First-principles data

[r2SCAN meta-GGA] Nb₅Se₄ (I4/m, No. 87), Pt at the Nb position (PtNb) (7-fold site), 1-in-15 replacement: substitution energy E_sub = 1.4 eV
[optPBE-vdW] MnAu₂Ga (Fm3̄m, No. 225): net magnetization = 1.0 μB/atom
[r²SCAN+rVV10] Pd2BiTe3 (P-3m1), As substituting for Bi, 1 in 6: substitution energy E_sub = 0.5 eV
[DFT (PBEsol)] HfCoNi4 (F-43m), neutral Hf vacancy, 24-atom cell: average outward movement of the atoms coordinating the defect site = -0.034 Å, maximum host-atom displacement = 0.107 Å
[r2SCAN meta-GGA] Mn₂Ni₁₀Al₃Ga (Amm2, No. 38): D(E) averaged from about 0.4 eV below to about 0.4 eV above EF = 0.667 states/eV per atom, spin polarization near the Fermi level = -23.69 %, maximum site-projected spin moment = 3.723 Bohr magnetons
[HSE06 hybrid DFT] Hf₃Pt₂PdZnIn₂ (Amm2, No. 38), (010) surface plane, 12.9 Å slab: workfunction = 4.3 eV
[DFT (PBEsol)] C54 RuAl₂, vanadium at the Ru position, 1-in-8 replacement: total magnetic moment per cell = 2.969 Bohr magnetons, maximum site-projected spin moment = 1.763 Bohr magnetons
[DFT (PBEsol)] Sr₃PbTe₄ (P4/mmm, No. 123), (110) surface plane, 6.6 Å slab: ionization potential (IP) = 4.7 eV
[BEEF-vdW] UCoP₂ (P4/nmm, No. 129), (100) surface plane, 5.5 Å slab: workfunction = 4.0 eV
[r2SCAN meta-GGA] CoCu₄Al₅ (C2/m, No. 12), (010) surface plane, 6.0 Å slab: E_surf = 1.6 J/m²
[LAK] MgLa₂O₄ (Cmce, No. 64), (110) surface plane, 12.5 Å slab (remark: doubtful: it includes the strain energy of another functional's geometry): E_surf = 1.5 J/m²
[r2SCAN meta-GGA] Fe5Ni3Ir3Ga (C2): net magnetization = 1.6 μB/atom
[HSE06 hybrid DFT] MoSn₅ (I4/mcm, No. 140): calculated energy gap = 0.0 eV
[r²SCAN+D3(BJ)-ATM] Y₃AuAl₃Ge₂ (P31m, No. 157): D(E) averaged from about 0.4 eV below to about 0.4 eV above EF = 0.409 states/eV per atom
[SCAN] La₃Sb₂S (P3̄m1, No. 164), neutral antisite S on the Sb sublattice (SSb), 24-atom host supercell: D(E) averaged from about 0.4 eV below to about 0.4 eV above EF = 0.369 states/eV per atom
[DFT (PBEsol)] SrSbO₂Cl (P2₁/m, No. 11), (010) surface plane, 6.2 Å slab: CBM depth below vacuum = 1.9 eV